First-principles data

When cubic Cu2LaMg (Fm-3m, cubic) is calculated with HISS (remark: without LO-TO splitting), the ω_max(Γ) is 196 cm⁻¹.
We ran AM05 on cubic RhMgNaH6 (F-43m, cubic) and found that its mean atomic volume is 8.7 Å^3/atom.
When Ba2MgSeO6 (Fm-3m) is calculated with DFT (r2SCAN) (remark: without LO-TO splitting), the ω_max(Γ) is 670 cm⁻¹.
We ran rev-vdW-DF2 on CsRbCd2P2 (P4mm) (-0.8% biaxial strain in the (001) plane) and found that its mean atomic volume is 28.8 Å^3/atom.
We ran PET-OMat-S (machine-learned potential) on cubic AlIrRuZr (F-43m, cubic) and found that its G_Hill is 102.2 GPa, its Young's modulus E in the Hill approximation is 262.2 GPa, its stiffness matrix element C11 is 349.7 GPa, its stiffness matrix element C12 is 127.4 GPa, its stiffness matrix element C44 is 96.60 GPa and its Hill-averaged Poisson ratio is 0.283.
We ran hybrid DFT (HSE06) on monoclinic InB3N4 (Pm, monoclinic) and found that its frequency of the lowest Γ-point optical mode (negative values denote imaginary frequencies) is 146.6 cm⁻¹.
We ran SevenNet-0 (machine-learned potential) on rhombohedral WPbF6 (R-3, rhombohedral) and found that its stiffness matrix element C44 is 16.68 GPa, its Hill-averaged Poisson ratio is 0.216, its aggregate compressional wave velocity VP is 1.886 km/s, its transverse elastic wave velocity in the polycrystal is 1.135 km/s and its Debye temperature from elastic wave velocities is 140.4 K.
When Li2InAlSeS3 (P1) (+1.6% biaxial strain in the (001) plane, other dimensions held) is calculated with optB86b-vdW, the calculated Eg^dir is 2.612 eV.
We ran r2SCAN+D3(BJ) on tetragonal Ca3SrS4 (P4/mmm, tetragonal) (uniaxial strain ∥ [110]: +1.5%) and found that its strain energy is 2.104 meV atom⁻¹ and its uniaxial stress (tension positive) is 1.829 GPa.
When rhombohedral PbP2Te4 (R-3m, rhombohedral) (constrained to the PbAs2Te4 lattice) is calculated with sX-LDA, the calculated Eg^dir is 0.676 eV.
When tetragonal Al4Co6TiZr (I4/mmm, tetragonal) is calculated with optB88-vdW (remark: doubtful: it includes the strain energy of another functional's geometry), the ΔEf is -0.52 eV atom⁻¹.
We ran hybrid DFT (HSE06) on Ba4SeTe3 (Pmmm) (at 3 GPa) and found that its calculated Eg is 2.19 eV.
When trigonal MoZrW2S8 (P3m1, trigonal) (constrained to the W2TiMoS8 lattice) is calculated with rVV10, the DOS within ~0.4 eV of EF is 0.147 states/eV per atom.
We ran DD-PBE0 on monoclinic PtS2Cl2 (C2/m, monoclinic) and found that its calculated Eg is 1.33 eV.
We ran hybrid DFT (HSE06) on Nb2BSb (P63/mmc) and found that its mean atomic volume is 16.2 Å^3/atom.
When monoclinic Ga2In2TeSe2S (Cm, monoclinic) is calculated with r2SCAN+rVV10, the mean atomic volume is 27.8 Å^3/atom.